Relaxed structures from a DFT study of Al(CH3CH(CH2)CH3)(iPr-amd) adsorbed on Al/Cu-terminated θ-CuAl2(101)

They can include metastable forms and reference structures, such as a clean host or a free molecule. Learned potentials proposed many of the starting structures, and made any amorphous part.

A slab (Al65C12Cu32H26N2), relaxed in rev-vdW-DF2 with the first 40 atoms held:
137
Lattice="14.366 0 0 -5.9777 13.0633 0 0 0 25" pbc="T T F"
Al 4.841 0.175 6
Al 9.481 1.808 6
Al -0.245 3.441 6
Al 4.395 5.074 6
Al 9.035 6.707 6
Al -0.691 8.339 6
Al 3.949 9.972 6
Al 8.589 11.605 6
Cu 0.677 1.055 6.348
Cu 5.317 2.688 6.348
Cu 9.958 4.321 6.348
Cu 0.232 5.954 6.348
Cu 4.872 7.587 6.348
Cu 9.512 9.22 6.348
Cu -0.214 10.852 6.348
Cu 4.426 12.485 6.348
Al 12.49 0.901 6.696
Al 2.764 2.534 6.696
Al 7.404 4.167 6.696
Al -2.322 5.8 6.696
Al 2.318 7.433 6.696
Al 6.958 9.066 6.696
Al -2.768 10.699 6.696
Al 1.872 12.332 6.696
Al 7.045 1.556 7.896
Al 11.685 3.189 7.896
Al 1.959 4.822 7.896
Al 6.599 6.455 7.896
Al -3.127 8.088 7.896
Al 1.513 9.721 7.896
Al 6.153 11.353 7.896
Al -3.573 12.986 7.896
Cu 4.492 1.402 8.244
Cu 9.132 3.035 8.244
Cu -0.594 4.668 8.244
Cu 4.046 6.301 8.244
Cu 8.686 7.934 8.244
Cu -1.04 9.567 8.244
Cu 3.6 11.2 8.244
Cu 8.24 12.833 8.244
Al 10.038 0.644 8.579
Al 0.308 2.268 8.594
Al 4.954 3.918 8.57
Al 9.59 5.539 8.589
Al -0.139 7.178 8.588
Al 4.507 8.814 8.582
Al 9.129 10.439 8.583
Al -0.584 12.072 8.592
Al 2.308 7.399 9.747
Al -2.792 10.632 9.737
Al 12.464 0.85 9.765
Al 2.742 2.517 9.75
Al 7.387 4.117 9.752
Al -2.344 5.75 9.765
Al 6.938 9.015 9.767
Al 1.859 12.276 9.764
Cu 8.282 1.722 10.138
Cu -1.464 3.366 10.141
Cu 3.186 5.007 10.133
Cu 7.827 6.624 10.14
Cu -1.898 8.254 10.146
Cu 3.639 0.119 10.184
Cu 2.747 9.888 10.156
Cu 7.381 11.531 10.157
Al 5.748 1.508 10.502
Al 10.358 3.156 10.505
Al 0.627 4.811 10.478
Al 5.273 6.431 10.51
Al 9.919 8.037 10.505
Al 0.202 9.665 10.501
Al 4.824 11.313 10.498
Al -4.894 12.951 10.515
Al 9.958 0.587 11.643
Al 0.25 2.24 11.574
Al 4.892 3.829 11.574
Al 9.076 10.359 11.609
Al -0.634 11.988 11.616
Al 9.508 5.474 11.655
Al -0.221 7.119 11.657
Al 4.434 8.741 11.662
Cu 7.444 0.339 12.036
Cu 12.083 1.978 12.037
Cu 2.355 3.657 12.017
Cu 6.984 5.241 12.023
Cu -2.746 6.868 12.04
Cu 1.906 8.496 12.044
Cu 6.539 10.139 12.04
Cu -3.165 11.737 11.97
Al 7.446 2.857 12.318
Al 12.022 4.471 12.348
Al 2.284 6.102 12.328
Al 6.972 7.751 12.338
Al 6.425 12.63 12.342
Al 2.772 1.245 12.378
Al -2.779 9.362 12.353
Al 1.867 11.003 12.352
H -5.263 12.86 13.688
H 4.963 5.458 14.177
H 5.856 1.009 14.29
Al 2.206 3.343 14.379
H -0.134 5.351 14.37
N 2.817 1.352 14.468
C -5.187 13.017 14.776
H -3.162 12.339 14.936
H 0.154 0.81 15.048
C 4.034 1.817 15.001
C 2.232 0.176 15.208
C 5.211 0.926 15.193
N 4.003 3.113 15.171
H 6.074 3.491 15.262
C 4.995 5.352 15.272
H 8.778 12.116 15.263
H -1.064 12.937 15.276
H -0.056 3.015 15.406
H 1.935 6.304 15.372
C 0.059 5.177 15.45
C 0.71 3.791 15.601
H 5.855 5.934 15.633
C 5.137 3.895 15.69
H 4.08 5.791 15.7
H -1.98 4.477 15.797
H 0.526 7.282 15.815
C 0.988 6.29 15.936
H -1.772 6.231 16.015
H 5.825 1.209 16.057
C -1.291 5.251 16.168
C 2.293 0.395 16.721
H 1.025 3.645 16.654
H 1.724 1.294 17.004
H 1.231 6.152 17.004
H 3.321 0.505 17.095
C 5.169 3.776 17.218
H -4.135 12.596 17.234
H -1.161 5.097 17.253
H 5.268 2.734 17.553
H 4.241 4.185 17.646
H 6.017 4.348 17.62

A slab (Al65C12Cu32H26N2), relaxed in rev-vdW-DF2 with the first 40 atoms held:
137
Lattice="14.366 0 0 -5.9777 13.0633 0 0 0 25" pbc="T T F"
Al 4.841 0.175 6
Al 9.481 1.808 6
Al -0.245 3.441 6
Al 4.395 5.074 6
Al 9.035 6.707 6
Al -0.691 8.339 6
Al 3.949 9.972 6
Al 8.589 11.605 6
Cu 0.677 1.055 6.348
Cu 5.317 2.688 6.348
Cu 9.958 4.321 6.348
Cu 0.232 5.954 6.348
Cu 4.872 7.587 6.348
Cu 9.512 9.22 6.348
Cu -0.214 10.852 6.348
Cu 4.426 12.485 6.348
Al 12.49 0.901 6.696
Al 2.764 2.534 6.696
Al 7.404 4.167 6.696
Al -2.322 5.8 6.696
Al 2.318 7.433 6.696
Al 6.958 9.066 6.696
Al -2.768 10.699 6.696
Al 1.872 12.332 6.696
Al 7.045 1.556 7.896
Al 11.685 3.189 7.896
Al 1.959 4.822 7.896
Al 6.599 6.455 7.896
Al -3.127 8.088 7.896
Al 1.513 9.721 7.896
Al 6.153 11.353 7.896
Al -3.573 12.986 7.896
Cu 4.492 1.402 8.244
Cu 9.132 3.035 8.244
Cu -0.594 4.668 8.244
Cu 4.046 6.301 8.244
Cu 8.686 7.934 8.244
Cu -1.04 9.567 8.244
Cu 3.6 11.2 8.244
Cu 8.24 12.833 8.244
Al 10.039 0.643 8.579
Al 0.308 2.267 8.594
Al 4.954 3.918 8.57
Al 9.59 5.539 8.589
Al -0.138 7.178 8.588
Al 4.507 8.814 8.582
Al 9.129 10.438 8.583
Al -0.584 12.072 8.591
Al 2.742 2.516 9.749
Al 2.308 7.399 9.748
Al -2.792 10.631 9.735
Al 12.464 0.849 9.765
Al 7.387 4.117 9.751
Al -2.343 5.749 9.765
Al 6.938 9.014 9.767
Al 1.859 12.275 9.764
Cu 8.282 1.722 10.138
Cu -1.463 3.365 10.141
Cu 3.186 5.007 10.134
Cu 7.827 6.624 10.14
Cu -1.898 8.253 10.146
Cu 3.64 0.118 10.183
Cu 2.748 9.887 10.156
Cu 7.382 11.531 10.157
Al 5.749 1.507 10.502
Al 10.359 3.155 10.504
Al 0.627 4.81 10.477
Al 5.273 6.431 10.51
Al 9.919 8.036 10.504
Al 0.203 9.664 10.501
Al 4.825 11.313 10.498
Al -4.893 12.95 10.515
Al 9.959 0.587 11.643
Al 0.251 2.237 11.574
Al 4.893 3.828 11.572
Al 9.077 10.358 11.607
Al -0.632 11.988 11.617
Al 9.508 5.473 11.655
Al -0.222 7.119 11.657
Al 4.435 8.741 11.662
Cu 7.445 0.339 12.036
Cu 12.084 1.977 12.038
Cu 2.354 3.655 12.015
Cu 6.984 5.241 12.023
Cu -2.747 6.867 12.04
Cu 1.906 8.496 12.045
Cu 6.54 10.139 12.039
Cu -3.164 11.735 11.968
Al 7.449 2.858 12.316
Al 12.021 4.47 12.347
Al 2.277 6.1 12.329
Al 6.973 7.751 12.338
Al 6.429 12.63 12.343
Al 2.782 1.244 12.376
Al -2.779 9.36 12.353
Al 1.868 11.002 12.352
H -5.241 12.848 13.689
H 4.939 5.469 14.154
H 5.879 1.047 14.3
Al 2.194 3.329 14.375
H -0.176 5.302 14.365
N 2.83 1.346 14.467
C -5.158 12.989 14.778
H -3.125 12.33 14.923
C 4.041 1.827 14.999
H 0.174 0.768 15.07
C 2.261 0.16 15.204
C 5.229 0.952 15.197
N 3.994 3.124 15.166
H 6.06 3.523 15.26
C 4.963 5.373 15.25
H 8.824 12.075 15.254
H -1.033 12.959 15.274
H -0.07 2.962 15.381
C 0.015 5.123 15.445
H 1.875 6.276 15.382
C 0.684 3.746 15.589
H 5.815 5.967 15.612
C 5.119 3.921 15.681
H 4.04 5.806 15.668
H 12.351 4.391 15.777
H 0.451 7.232 15.826
C 0.926 6.245 15.943
H -1.834 6.147 16.011
H 5.831 1.241 16.067
C -1.339 5.173 16.158
H 0.993 3.594 16.643
C 2.328 0.369 16.717
H 1.754 1.263 17.009
H 1.167 6.104 17.011
H 3.356 0.483 17.089
C 5.147 3.815 17.211
H -1.212 5.012 17.241
H -4.093 12.564 17.226
H 5.255 2.776 17.554
H 4.214 4.219 17.632
H 5.989 4.398 17.61

A slab (Al65C12Cu32H26N2), relaxed in rev-vdW-DF2 with the first 40 atoms held:
137
Lattice="14.366 0 0 -5.9777 13.0633 0 0 0 25" pbc="T T F"
Al 4.841 0.175 6
Al 9.481 1.808 6
Al -0.245 3.441 6
Al 4.395 5.074 6
Al 9.035 6.707 6
Al -0.691 8.339 6
Al 3.949 9.972 6
Al 8.589 11.605 6
Cu 0.677 1.055 6.348
Cu 5.317 2.688 6.348
Cu 9.958 4.321 6.348
Cu 0.232 5.954 6.348
Cu 4.872 7.587 6.348
Cu 9.512 9.22 6.348
Cu -0.214 10.852 6.348
Cu 4.426 12.485 6.348
Al 12.49 0.901 6.696
Al 2.764 2.534 6.696
Al 7.404 4.167 6.696
Al -2.322 5.8 6.696
Al 2.318 7.433 6.696
Al 6.958 9.066 6.696
Al -2.768 10.699 6.696
Al 1.872 12.332 6.696
Al 7.045 1.556 7.896
Al 11.685 3.189 7.896
Al 1.959 4.822 7.896
Al 6.599 6.455 7.896
Al -3.127 8.088 7.896
Al 1.513 9.721 7.896
Al 6.153 11.353 7.896
Al -3.573 12.986 7.896
Cu 4.492 1.402 8.244
Cu 9.132 3.035 8.244
Cu -0.594 4.668 8.244
Cu 4.046 6.301 8.244
Cu 8.686 7.934 8.244
Cu -1.04 9.567 8.244
Cu 3.6 11.2 8.244
Cu 8.24 12.833 8.244
Al 10.045 0.652 8.57
Al 0.306 2.273 8.588
Al 4.947 3.912 8.585
Al 9.596 5.547 8.582
Al -0.151 7.172 8.584
Al 4.494 8.811 8.585
Al 9.152 10.44 8.579
Al -0.573 12.064 8.6
Al 7.393 4.128 9.743
Al 2.292 7.371 9.741
Al 6.943 9.006 9.748
Al 12.472 0.853 9.759
Al 2.743 2.484 9.761
Al -2.343 5.747 9.773
Al -2.792 10.645 9.768
Al 1.86 12.314 9.76
Cu 3.625 0.098 10.141
Cu 8.28 1.737 10.132
Cu -1.456 3.359 10.145
Cu 3.186 4.986 10.144
Cu 7.393 11.521 10.135
Cu 7.837 6.619 10.152
Cu -1.902 8.258 10.153
Cu 2.742 9.927 10.202
Al 5.724 1.534 10.485
Al 10.357 3.159 10.514
Al 0.634 4.781 10.505
Al 5.3 6.371 10.489
Al 9.911 8.045 10.502
Al 0.185 9.667 10.511
Al 4.854 11.323 10.5
Al -4.901 12.949 10.496
Al 9.977 0.579 11.621
Al 0.218 2.209 11.65
Al -0.213 7.098 11.635
Al 4.46 8.697 11.555
Al 9.076 10.385 11.64
Al -0.64 12.035 11.57
Al 4.866 3.843 11.653
Al 9.518 5.473 11.659
Cu 7.463 0.388 12.028
Cu 12.066 1.978 12.039
Cu 2.336 3.604 12.034
Cu 6.994 5.224 12.04
Cu -2.743 6.871 12.047
Cu 1.907 8.474 11.981
Cu 6.564 10.126 12.007
Cu -3.171 11.775 12.043
Al 2.696 1.201 12.324
Al 7.378 2.835 12.323
Al 2.308 6.099 12.35
Al 6.947 7.729 12.343
Al -2.831 9.364 12.334
Al 6.553 12.653 12.327
Al 12.04 4.479 12.351
Al 1.796 11.022 12.4
H 4.261 10.494 13.658
H 9.459 2.733 14.299
Al 7.799 0.154 14.391
H 4.941 1.645 14.354
H -0.02 9.228 14.454
N 1.827 11.155 14.498
C 4.173 10.478 14.756
H 2.467 9.177 14.938
H -1.931 12.414 14.897
H -1.39 10.224 15.038
C 0.514 11.219 14.995
H 4.85 9.693 15.122
H 4.535 11.448 15.13
C -0.324 9.998 15.181
C 2.748 10.213 15.215
N 0.153 12.467 15.161
H 10.046 0.498 15.434
C 4.692 1.348 15.386
C 9.352 2.545 15.391
H 7.239 3.124 15.386
C 9.096 1.043 15.6
H 3.674 1.7 15.6
H 11.518 2.431 15.641
C -1.192 12.901 15.564
H 8.352 4.461 15.724
C 8.18 3.387 15.896
H 10.851 4.066 15.868
C 10.662 2.994 16.045
H 5.386 1.86 16.072
H -0.198 9.571 16.189
H 8.826 0.859 16.659
C 2.659 10.385 16.733
H 8.033 3.231 16.979
H 2.92 11.416 17.017
C -1.475 12.509 17.017
H 10.627 2.829 17.135
H 1.664 10.156 17.137
H 3.378 9.707 17.216
H -1.456 11.423 17.17
H -2.471 12.873 17.309
H -0.731 12.968 17.686

A slab (Al65C12Cu32H26N2), relaxed in rev-vdW-DF2 with the first 40 atoms held:
137
Lattice="14.366 0 0 -5.9777 13.0633 0 0 0 25" pbc="T T F"
Al 4.841 0.175 6
Al 9.481 1.808 6
Al -0.245 3.441 6
Al 4.395 5.074 6
Al 9.035 6.707 6
Al -0.691 8.339 6
Al 3.949 9.972 6
Al 8.589 11.605 6
Cu 0.677 1.055 6.348
Cu 5.317 2.688 6.348
Cu 9.958 4.321 6.348
Cu 0.232 5.954 6.348
Cu 4.872 7.587 6.348
Cu 9.512 9.22 6.348
Cu -0.214 10.852 6.348
Cu 4.426 12.485 6.348
Al 12.49 0.901 6.696
Al 2.764 2.534 6.696
Al 7.404 4.167 6.696
Al -2.322 5.8 6.696
Al 2.318 7.433 6.696
Al 6.958 9.066 6.696
Al -2.768 10.699 6.696
Al 1.872 12.332 6.696
Al 7.045 1.556 7.896
Al 11.685 3.189 7.896
Al 1.959 4.822 7.896
Al 6.599 6.455 7.896
Al -3.127 8.088 7.896
Al 1.513 9.721 7.896
Al 6.153 11.353 7.896
Al -3.573 12.986 7.896
Cu 4.492 1.402 8.244
Cu 9.132 3.035 8.244
Cu -0.594 4.668 8.244
Cu 4.046 6.301 8.244
Cu 8.686 7.934 8.244
Cu -1.04 9.567 8.244
Cu 3.6 11.2 8.244
Cu 8.24 12.833 8.244
Al 10.037 0.652 8.571
Al 0.307 2.273 8.586
Al 4.95 3.914 8.588
Al 9.592 5.548 8.583
Al -0.15 7.174 8.583
Al 4.502 8.807 8.59
Al 9.146 10.441 8.578
Al -0.581 12.064 8.595
Al 12.472 0.852 9.746
Al 2.294 7.368 9.737
Al 2.741 2.49 9.754
Al 7.394 4.131 9.754
Al -2.343 5.751 9.765
Al 6.944 9.009 9.761
Al -2.794 10.646 9.758
Al 1.85 12.313 9.756
Cu 3.626 0.1 10.14
Cu 8.27 1.741 10.138
Cu -1.454 3.36 10.139
Cu 3.189 4.99 10.147
Cu 7.389 11.519 10.136
Cu 7.833 6.621 10.157
Cu -1.898 8.266 10.156
Cu 2.748 9.916 10.183
Al 5.716 1.544 10.483
Al 10.358 3.165 10.51
Al 0.637 4.777 10.504
Al 5.29 6.396 10.503
Al 9.911 8.05 10.499
Al 0.193 9.688 10.518
Al 4.855 11.307 10.502
Al -4.902 12.954 10.499
Al 9.977 0.564 11.576
Al -0.204 7.098 11.613
Al 4.453 8.722 11.612
Al 9.068 10.385 11.643
Al -0.637 12.035 11.581
Al 0.227 2.209 11.651
Al 4.862 3.851 11.663
Al 9.523 5.476 11.66
Cu 7.44 0.386 12.028
Cu 12.07 1.976 12.018
Cu 2.334 3.608 12.037
Cu 6.992 5.231 12.049
Cu -2.739 6.876 12.039
Cu 1.921 8.475 11.972
Cu 6.554 10.137 12.033
Cu -3.176 11.776 12.025
Al 2.744 1.218 12.314
Al 7.364 2.836 12.342
Al 12.064 4.488 12.334
Al -2.844 9.369 12.341
Al 6.564 12.658 12.309
Al 2.308 6.1 12.352
Al 6.955 7.739 12.35
Al 1.902 11.043 12.387
H -0.13 9.624 13.734
H 10.134 2.192 14.157
H 5.018 10.716 14.249
Al 7.413 0.097 14.4
H 4.774 1.624 14.373
N 2.002 11.151 14.484
C -0.032 9.777 14.82
H 1.989 9.075 14.95
C 3.243 11.594 14.987
H -1.843 12.383 15.036
H -0.649 10.641 15.109
N 3.242 12.892 15.135
H 11.289 0.228 15.199
C 1.418 9.982 15.231
C 4.402 10.68 15.175
C 10.179 2.073 15.251
H -0.437 8.881 15.313
H 4.086 9.639 15.308
C 4.837 1.353 15.45
H 2.846 0.449 15.48
C 10.354 0.613 15.647
H 11.03 2.668 15.61
C 3.893 0.175 15.687
H 9.257 2.488 15.69
C 6.29 0.974 15.774
H 6.876 1.903 15.94
H 3.344 2.864 15.969
H 5.024 3.448 16.037
H 5.051 10.983 16.005
C 4.375 2.582 16.239
H 6.334 0.429 16.737
C 1.501 10.2 16.743
H -2.024 12.901 16.736
H 0.945 11.105 17.031
H 2.535 10.301 17.104
C 10.412 0.476 17.173
H 4.403 2.381 17.323
H 1.049 9.343 17.263
H 4.557 12.496 17.495
H 9.485 0.865 17.621
H 11.258 1.058 17.567
